| Formula | Functional | Remark | Result |
|---|---|---|---|
| HCN(ads) → CH(ads) + N(ads) on the Ru(10-11) surface | optB88-vdW//rev-vdW-DF2 | the same calculation in rev-vdW-DF2 missed its lab check | forward barrier E_a,fwd, referenced to the adsorbed reactant 0.92 eV; TS energy vs. gas-phase reactant -1.38 eV |
| dissociation of adsorbed Mo(cyclo[C(CH2)CHCHCHCHCH]) into Mo* and cyclo[C(CH2)CHCHCHCHCH]* on Mo(110) | RPBE//rev-vdW-DF2 | - | forward barrier E_a,fwd, referenced to the adsorbed reactant 0.60 eV |